Calculated properties

Formula	System	Theory	Remark	Result
polar orthorhombic (Pca2_1) Hf0.5Zr0.5O2, Gd on 6.25% of cation sites, Ge on 3.12% of cation sites, compensating O vacancies on 1.56% of O sites	σ = 0, single SQS configuration, Zr15Hf14Gd2GeO63	HSE	-	tr(ε^S)/3 (static, relative) 24.1; static dielectric constant along the long a axis at fixed strain 20.2; εb at fixed strain (static) 25.2; εc at fixed strain (static, polar axis) 27.0
m-ZrO2 (space group P21/c) with substitutional Al at 6.25% of cation sites and Cl at 3.12% of anion sites	σ = 0, single SQS configuration, Zr30Al2O62Cl2	r2SCAN+rVV10	-	tr(ε^S)/3 (static, relative) 19.4; lowest eigenvalue of the clamped static dielectric tensor 16.5; median principal value of the static relative permittivity tensor, constant strain 20.2; largest principal static εr at constant strain 21.7
P21/c-phase ZrO2 doped with strontium (3.12% of cations), with oxygen vacancies on 1.56% of oxygen sites for charge compensation and on another 1.56% without compensation	σ = 0, single SQS configuration, Zr31SrO62	GGA-PBEsol	not checked against measurements	tr(ε^S)/3 (static, relative) 20.9; mean optical dielectric constant 5.56; lowest eigenvalue of the clamped static dielectric tensor 17.1; median principal value of the static relative permittivity tensor, constant strain 21.9; largest principal static εr at constant strain 23.7
polar orthorhombic (Pca21) HfO2 with Li on 6.25% of the cation sites and compensating vacancies on 4.69% of the O sites	stress-free, one quasi-random Hf30Li2O61 cell	LDA	-	tr(ε^S)/3 (static, relative) 23.6; static dielectric constant along the long a axis at fixed strain 19.1; εb at fixed strain (static) 23.5; εc at fixed strain (static, polar axis) 28.3